According to r²SCAN, Pd₂Y₃Zn₇ [R-3m, rhombohedral] has a ⟨V_Bader⟩(Y) of 16.7 Å3, a ⟨V_Bader⟩(Pd) of 20.0 Å3 and a ⟨V_Bader⟩(Zn) of 17.8 Å3.